Calculated properties

SrCu2SiSe2Te2 (C2) by r2SCAN+rVV10 => effective mass of electrons 0.40 m0
RaMgAsH (P3m1) by PBEsol (remark: doubtful) => effective mass of electrons 0.28 m0
Cs2SnH6 (Fm-3m) by AM05 => effective mass of electrons 0.45 m0
ScInN2 (Amm2) by PBEsol => effective mass of electrons 0.35 m0
MgCdZn2S4 (Amm2) by LDA => effective mass of electrons 0.18 m0
LiTiRuBi (F-43m) by AM05 => effective mass of electrons 0.39 m0
MgZn2WN4 (I-42m) by r2SCAN => effective mass of electrons 0.65 m0
CaBa2Br6 (R-3m) by SOGGA => effective mass of electrons 0.91 m0
Cs3RbS2 (P-4m2) by optPBE-vdW => effective mass of electrons 0.34 m0
CdSiS3 (R-3) by r2SCAN+D3(BJ) => effective mass of electrons 0.56 m0
MgZnSeTe (R3m) by PBEsol => effective mass of electrons 0.13 m0
MgPb3SnS5 (R3m) by r2SCAN => effective mass of electrons 0.28 m0